Calculated properties

tetragonal Ag12AlSn3 (space group P4/mmm, no. 123), 119Sn Mössbauer effect
functional: r2SCAN meta-GGA
average Mössbauer isomer shift (IS) referenced to CaSnO3 or SnO2: 2.13 mm/s

orthorhombic La2Ru4IrB4 (space group Fmmm, no. 69)
functional: r2SCAN meta-GGA
enthalpy of formation: -0.58 eV atom⁻¹